| crystal | space group | functional | Allen–Dynes logarithmic average frequency [meV] | electron–phonon coupling constant times mean square phonon energy [meV²] |
|---|---|---|---|---|
| lanthanum gallium antimonide LaGaSb₂ | C222₁ | PBEsol | 11.0 | 66 |